{"formula": "the reaction Si2H6* → 2 SiH3* on Ni-terminated δ-Ni2Si(100) (axes b < a < c) precovered with 5.7 CO per nm²", "case": "1.05 nm² cell", "xc": "r2SCAN+rVV10//rev-vdW-DF2", "remark": "the same calculation in rev-vdW-DF2 missed its lab check on clean surfaces' barriers; an adsorbate has partly split; it may split as it lands; the layer rearranges into a higher form than its reference, and a lower one may exist", "activation energy from the adsorbed reactant [eV]": 0.28}
{"formula": "clean MgO(100)", "case": "C atom (bonded to O and 2 C, and to O of the surface) of intact adsorbed hexafluoroacetylacetone (enol), adsorbate coverage of 0.71 per nm²", "xc": "HSE06 ΔSCF on r2SCAN+rVV10 geometries", "remark": "its lab check passed, but had no case like this; at best metastable, as a reacted form is lower; a bond of the surface opens", "C 1s core ionization energy (relative to the vacuum level of the surface with no adsorbate, calibrated using one experimental peak) [eV]": 293.20}
{"formula": "antipolar orthorhombic Hf₀.₅Zr₀.₅O₂ (space group Pbca) in which scandium substitutes for 6.25% of the cations and hydrogen for 3.12% of the anions", "case": "unstressed, disorder represented by a single Hf₁₅Zr₁₅Sc₂O₆₂H₂ quasirandom cell", "xc": "DFT (r2SCAN)", "remark": "not checked against measurements", "energy relative to the polar o-phase (Pca2_1) [meV per formula unit]": -9.2}
{"formula": "bare β-Ga2O3(010)", "case": "ordered monolayer of the thiol C12H26S (R-SH → RS* + H*, R = dodecyl, H* on a surface anion), 2.91 molecules per nm², 2 per cell", "xc": "rev-vdW-DF2", "remark": "this kind of calculation missed its lab check", "monolayer thickness d between the uppermost atoms of the uncoated substrate and of the molecules, neglecting H [angstrom]": 9.9}
{"formula": "the reaction AlH2(N(CH3)2)* → AlH(N(CH3)2)* + H* on Al/Cu-terminated θ-CuAl2(101)", "xc": "harmonic transition-state theory on optB88-vdW//rev-vdW-DF2", "remark": "the same calculation in rev-vdW-DF2 missed its lab check on barriers", "log₁₀ of the forward rate constant kf (s⁻¹) at 200 °C": 9.0, "log₁₀ of the forward rate constant kf (s⁻¹) at 300 °C": 9.8, "log₁₀ of the forward rate constant kf (s⁻¹) at 400 °C": 10.3, "log10 of the reverse reaction rate per site in s⁻¹ at unit coverages and 300 °C": 10.3, "base-10 logarithm of the reactive sticking coefficient at 300 °C": 0.0}
{"formula": "θ-Al2O3", "sg": "C2/m", "case": "N on O's site next to a vacancy of Al, charge 0, spin 1, on the Al site with 4 O at a mean 1.77 Å and the O site with 3 Al at a mean 1.83 Å, about Cs symmetry, nucleus: Al with 6 O at 1.84 to 2.02 Å, 2.64 Å from the atom with the most spin, mean of 2 alike", "xc": "hybrid DFT (HSE06)", "remark": "the isotropic part lacks core polarization", "isotropic hyperfine parameter a for ²⁷Al [MHz]": 22.2, "²⁷Al anisotropic hyperfine constant b (A∥ = a + 2b) [MHz]": 2.28}
{"formula": "Si", "case": "nearest-neighbor In_{Si}–Pt_{Si} pair, μ_tot(q = 0) = 1 μB, μ_tot(q = -1) = 0 μB", "xc": "HISS", "remark": "such values missed their lab check", "free-to-bound emission linewidth at 0 K (electron capture in charge state 0) [eV]": 0.12, "emission bandwidth at 0 K for hole capture by a center of charge -1 [eV]": 0.10}
{"formula": "Ag diffusion along the Σ11 (113)[1-10] symmetric tilt grain boundary in fcc Ir", "xc": "DFT-PBEsol", "remark": "the same calculation in r2SCAN missed its lab check", "segregation energy from the energetically most favorable site in bulk iridium (negative if exothermic) [eV]": -0.43}
{"formula": "GaAs(110) surface carrying 8.9 adsorbed fluorine atoms per nm², with no adsorbates beforehand", "case": "reaction F(g) → F(surface), A = 1.35 nm² per surface cell", "xc": "RPBE//r2SCAN+rVV10", "remark": "r2SCAN+rVV10 missed its lab check on metals; a rebuilt layer, which a real surface needn't reach", "cumulative average reaction energy up to this coverage, starting from zero [eV]": -4.04}
{"formula": "surface reaction Al(CH₃)₂Cl* → Al(CH₃)₂* + Cl* over Al₃Sc(111) (Al/Sc termination) at a Me-amd coverage of 2.5 per nm²", "case": "2.03 nm² cell, Me-amd: N,N'-dimethylacetamidinate", "xc": "harmonic transition-state theory on r2SCAN+rVV10//rev-vdW-DF2", "remark": "the same calculation in rev-vdW-DF2 missed its lab check on clean surfaces' barriers; may be too fast, as any rise to the separated fragments isn't counted", "log₁₀ of the forward rate constant kf (s⁻¹) at 200 °C": 9.4, "log₁₀ of the forward rate constant kf (s⁻¹) at 300 °C": 9.9, "log₁₀ of the forward rate constant kf (s⁻¹) at 400 °C": 10.2, "decadic logarithm of the reactive sticking coefficient at 300 °C in the absence of blocking by the layer": 0.0}
{"formula": "brookite TiO₂(010) (Pbca, free-standing slab, 6 cation layers)", "case": "indexed in a 9.2 × 5.4 × 5.1 Å basis, double-sided H₂O adsorption, 2 per side per 47 Å² cell", "xc": "one-shot HSE06 on r2SCAN+rVV10 orbitals and geometries", "remark": "not checked against measurements; these methods wrongly put other TiO2 phases below rutile", "energy relative to bulk rutile (P42/mnm) and isolated H₂O at 0 K [meV per cation]": 8.0, "ΔE_bulk of the parent crystal vs. rutile (P42/mnm) [meV per cation]": -42.7}
{"formula": "GaN(0001) with three OH and one H₂O per four outermost Ga atoms, one on each", "case": "surface O atom (bonded to H, and to Si of the adsorbate; accepting 2 H bonds from O, donating an H bond to O; 1.4 Å above the adsorbate-free surface's top heavy atom) beside reacted SiMe3Cl (split into C3H10OSi (with OH from the slab, with no bond to the surface) and Cl (on Ga)), adsorbate coverage of 0.95 per nm²", "xc": "r2SCAN on r2SCAN+rVV10 geometries", "remark": "the slab has an unscreened polarization field; the surface is metastable, as it has a lower form; other products may be lower", "Bader charge on O in the ground state [e]": -1.50, "net Bader charge of the core-ionized oxygen atom, core-hole charge included [e]": -0.88}
{"formula": "Pt", "sg": "No. 225", "case": "under (110)[1-10] shear, all other stress components relaxed", "xc": "DFT-PBEsol", "remark": "sensitive to the electronic smearing; past the first instability in r2SCAN", "Cauchy shear stress at 24.5% shear strain [GPa]": 4.47}
{"formula": "a free-standing (111) film of 5 cation layers cut from polar orthorhombic (Pca21) Hf0.5Zr0.5O2", "case": "polar axis c, Hf and Zr in alternate planes, with 2 × (F⁻ added on the positive face and O replaced by F on the negative face) per 45 Å² cell", "xc": "one-shot HSE06 on r2SCAN+rVV10 orbitals and geometries", "remark": "not checked against measurements; includes the effect of the field from its faces' net charge", "slab excess energy over the bulk crystal and isolated HF and H₂O at 0 K, divided by the combined area of both faces [J/m2]": 0.398, "energy measured from bulk monoclinic (P21/c) and reservoirs of free HF and H₂O at 0 K [meV per cation]": 178.8, "per-pair energy of placing charges on the bare film's surfaces by reaction with HF and elimination of H₂O (negative means energetically favourable) [eV]": -2.543}
{"formula": "amorphous In-Ga-Zn oxide (In:Ga:Zn = 1:3:2)", "case": "O atom (bonded to 1 In, 1 Ga and 2 Zn at 1.83 to 2.22 Å), defect-free, quenched sample 6", "xc": "DFT (r2SCAN)", "remark": "such values missed their lab check; a learned potential made the glass", "¹⁷O QCC (C_Q) [MHz]": -4.22, "η (EFG)": 0.10}
{"formula": "clean W(110)", "case": "surface W atom (bonded to 10 W, and to O of the adsorbate; 0.1 Å above the adsorbate-free surface's top heavy atom; one of 2 alike) beside intact adsorbed CoCp(CO)2, adsorbate coverage of 0.88 per nm²", "xc": "RPBE ΔSCF on r2SCAN+rVV10 geometries", "remark": "its lab check passed, but had no case like this; at best metastable, as a reacted form is lower", "W 4f7/2 binding energy (referenced to the Fermi level, calibrated to one measured line) [eV]": 31.38, "W 4f7/2 core-level shift with respect to the substrate line [eV]": -0.01}
{"formula": "tetragonal P42/nmc HfO₂ with Al and W substituting 12.5% and 6.25% of the cations, respectively", "case": "unstressed, disorder represented by a single Hf₂₆Al₄W₂O₆₄ quasirandom cell", "xc": "r2SCAN+rVV10", "remark": "not checked against measurements; the tetragonal cell is distorted, and is tetragonal only on average", "shortest axis of the pseudocubic unit cell [angstrom]": 5.004, "intermediate pseudocubic lattice parameter [angstrom]": 5.025, "largest pseudocubic lattice parameter [angstrom]": 5.196}
{"formula": "gas-phase reaction Ta(SiCl3)Cl4 → TaCl4 + SiCl3", "xc": "a collision-limit estimate on ωB97M-V//PBE0-D3(BJ)", "remark": "not checked against measurements", "log10 of the upper limit to the high-pressure-limit rate constant (s⁻¹) at 200 °C": -0.4}
{"formula": "HCl-covered Cu₂O(111) (14.5 HCl/nm², initially bare)", "case": "removal of one surface atom as H2O(g), A = 1.24 nm² per surface cell", "xc": "RPBE//r2SCAN+rVV10", "remark": "not checked against measurements; a rebuilt layer, which a real surface needn't reach; an upper bound", "energy of removal at the most favourable site found, using surface ligands where any are needed [eV]": 0.59}
{"formula": "a-GeS₂", "case": "one CH4 molecule, most stable site in a single supercell, center 3.28 Å from the nearest unperturbed host atom, shortest guest–host distance d(H–S) = 2.98 Å", "xc": "r2SCAN+rVV10", "remark": "not checked against measurements; a learned potential made the glass", "solution energy E_sol (gas-phase reference, negative = bound) [eV]": -0.29, "change in zero-point energy on dissolution [eV]": 0.05}
{"formula": "2H-stacked MoS₂ (P63/mmc) in which ruthenium substitutes for 4.17% of the molybdenum atoms (impurity density 7.7×10²⁰ cm⁻³)", "case": "bulk van der Waals crystal, ordered neutral dopants, lattice fixed at undoped-host r2SCAN+rVV10 values, mm2 (C2v) site, without spin-orbit coupling", "xc": "HSE06 on r2SCAN+rVV10 geometries", "remark": "not checked against measurements; another form is close in energy, and other methods may prefer it; the valence band edge is ill-defined", "calculated mean energy of the lowest dopant-induced gap band relative to the valence-band maximum [eV]": 0.16, "calculated bottom of the lowest impurity band in the gap, above the valence band edge [eV]": 0.10, "calculated top of the lowest impurity band in the gap above the valence band edge [eV]": 0.21, "percent occupancy of the lowest impurity band in the forbidden gap [%]": 100, "share on Ru of the lowest impurity band in the gap [%]": 16, "Ru-neighbor share of the lowest in-gap impurity band [%]": 12}
{"formula": "alpha-As₂Te₃", "sg": "No. 12", "case": "Cd_{As} defect, Wyckoff 4i, first shell of 6 Te, mean neighbour distance 2.87 Å, at the chemical-potential limit most favourable to the defect (Cd: -1.03 eV, As: -0.02 eV, zero = pure element)", "xc": "r2SCAN+rVV10 with HSE06 band edges + a hydrogenic model with r2SCAN's band mass", "remark": "not checked against measurements", "charge-state 0 formation energy (EF at the VB maximum) [eV]": 0.89}
{"formula": "bilayer of H-MoSTe (Te-Mo-S from the bottom) on H-MoSTe (S-Mo-Te from the bottom) in AbA CbC stacking", "case": "stacking listed bottom to top, anions in uppercase", "xc": "optB86b-vdW", "remark": "not checked against measurements", "rigid-layer shear mode frequency [cm^-1]": 6.1, "interlayer breathing mode of rigid layers [cm^-1]": 25.6}
{"formula": "fragmentation of surface-bound Ni(cyclo[CCHCHCHCH]) into Ni and cyclo[CCHCHCHCH] adsorbates on aluminum-terminated Ni₂Al₃(10-11)", "xc": "r2SCAN+rVV10//rev-vdW-DF2", "remark": "this method puts whole depositions too far uphill", "reaction energy at infinite separation of the adsorbed species [eV]": 0.84}
{"formula": "reaction Mo(CH2CHCH2)Cp(CO)2* → Mo(CH2CHCH)Cp(CO)2* + H* on Mo(110) precovered with 4.6 O per nm²", "case": "lateral cell area: 1.75 nm²", "xc": "harmonic transition-state theory on RPBE//rev-vdW-DF2", "remark": "may be too fast, as any rise to the separated fragments isn't counted", "log₁₀ of the forward rate constant kf (s⁻¹) at 200 °C": 8.6, "log₁₀ of the forward rate constant kf (s⁻¹) at 300 °C": 9.4, "log₁₀ of the forward rate constant kf (s⁻¹) at 400 °C": 10.0}
{"formula": "AlN", "case": "nearest-neighbor Li_{Al}–O_{N} pair, Q = 0, S = 1/2, point group ~Cs", "xc": "DD-PBE0 on HSE06 geometries", "summed spin population Σρ(Al) [electrons]": 0.00, "summed spin population Σρ(Li) [electrons]": 0.02, "summed spin population Σρ(N) [electrons]": 0.97, "summed spin population Σρ(O) [electrons]": 0.00}
{"formula": "NbAs", "sg": "No. 109", "case": "free-standing (112) nanofilm (thickness 1.13 nm), asymmetric slab of 10 atomic layers, ordered H adlayer of 3.2 atoms/nm² on the Nb-terminated top surface, T = 300 K, transport along [11-1]", "xc": "DFT (r2SCAN)", "remark": "not checked against measurements; magnetic here, unlike the bulk, perhaps spuriously; functionals differ widely on its moments; very sensitive to the Fermi level", "ballistic conductance per unit width for a Fermi level shift of -0.2 eV [G₀/nm]": 1.63, "ballistic conductance per unit width for a Fermi level shift of -0.1 eV [G₀/nm]": 1.12, "ballistic conductance per unit width for a Fermi level shift of +0.1 eV [G₀/nm]": 1.72, "ballistic conductance per unit width for a Fermi level shift of +0.2 eV [G₀/nm]": 2.69}
{"formula": "heterobilayer of parallel GaSe-type AlSe stacked on ZrS₂ in the AbC BccB configuration", "case": "registry given bottom first, anions in caps, strained to a shared lattice constant a", "xc": "HSE06 on r2SCAN+rVV10 geometries", "remark": "not checked against measurements", "VBM relative to the vacuum level above (at 0.28 of the way from Γ to K) [eV]": -6.348, "share of the VBM partial charge density in layer 1 from the bottom [%]": 8, "share of the VBM partial charge density in layer 2 from the bottom [%]": 92, "CB edge position (M point) vs. top vacuum level [eV]": -5.018, "layer 1 character of the conduction-band minimum (bottom layer = 1) [%]": 100, "layer 2 character of the conduction-band minimum (bottom layer = 1) [%]": 0.00}
{"formula": "TiSi₂", "sg": "No. 63", "case": "Ga diffusion via vacancies, substituting for Si, with an Si vacancy partner, cell setting a < c < b", "xc": "RPBE on r2SCAN geometries", "remark": "not checked against measurements; activation energies built on it missed their lab check", "activation energy for migration in the [100] direction [eV]": 0.70, "upper bound on Em for in-plane migration in (010) [eV]": 0.71, "upper bound on the 3D migration barrier [eV]": 1.77, "maximum saddle-point energy of the dopant-moving jumps, with the lowest dopant–vacancy pair as zero [eV]": 0.42}
{"formula": "the first intermediate in the aqueous cleavage of the Si-N bond of Si(NH2)(OH)2-N(SiH3)2 (a cluster model of silicon nitride) by F⁻ with NH4⁺", "case": "3 further explicit waters, etchant at 1 mol/L, its parts already together, associative path; at this point: adduct", "xc": "ωB97M-V/SMD//B3LYP-D4", "Wiberg index of the scissile Si–N bond to the leaving group": 0.69, "IAO partial charge of the central Si [e]": 1.84, "IAO-derived partial atomic charge on the N being displaced [e]": -1.34, "new-bond Si–F Wiberg index": 0.49}
{"formula": "amorphous In2O3", "case": "O atom (bonded to 4 In; 3.09 Å from the defect) at an O vacancy with one H 3.8 Å away (charge -1; as H on metal; the missing O was bonded to 3 In; the metals nearest to the vacant site are In at 1.8 Å, In at 1.9 Å, In at 2.2 Å, In at 3.5 Å and In at 3.5 Å)", "xc": "DFT (r2SCAN)", "remark": "not checked against measurements; a learned potential made the glass; it may ionize in a larger cell; metals trap two of the electrons, and in HSE06 such forms are almost never as stable as charge +1; without the cell's charged background, about 0.2 eV higher per unit of positive charge; with the core hole its sign may differ", "initial-state chemical shift of the O 1s binding energy from its mean in the defect-free film [eV]": 0.21, "initial-state chemical shift of the O 1s XPS binding energy from the same atom's defect-free value [eV]": 0.14}
{"formula": "a-In-Zn-O (cation ratio In:Zn = 1:3)", "case": "O atom (bonded to 5 Zn; to 4 Zn without the defect; 2.65 Å from the defect) at interstitial H (charge -1; as H on metal; nearest metals Zn at 1.7 Å, Zn at 1.8 Å, Zn at 2.4 Å, Zn at 3.0 Å and Zn at 3.3 Å)", "xc": "DFT (r2SCAN)", "remark": "not checked against measurements; a learned potential made the glass; it may ionize in a larger cell; usually not the lowest form at this charge; without the cell's charged background, about 0.2 eV higher per unit of positive charge; with the core hole its sign may differ", "initial-state chemical shift of the O 1s binding energy from its mean in the defect-free film [eV]": -0.32, "initial-state chemical shift of the O 1s XPS binding energy from the same atom's defect-free value [eV]": -0.14}